Simulation summary

Compound & Space group & Theory & Bulk modulus B_0 [GPa] \\
\hline
NiAu3In8 & Pm-3m, cubic & r²SCAN & 76 \\